Computed values

* BN [F-43m], Fe on B's site, charge -1, spin 2, about D2d symmetry, nucleus: B with 4 N at 1.51 to 1.59 Å, 2.59 Å from the atom with the most spin, mean of 4 alike: r²SCAN on HSE06 geometries CQ(¹¹B) -0.55 MHz, spin-up minus spin-down electron count in the atom's Voronoi cell 0.016 electrons